r2SCAN+U run on CoMn2O4Si (space group Cm) finished: enthalpy of formation = -1.84 eV per atom
r2SCAN run on TaW5 intermetallic (space group Cmmm) finished: enthalpy of formation = -0.07 eV per atom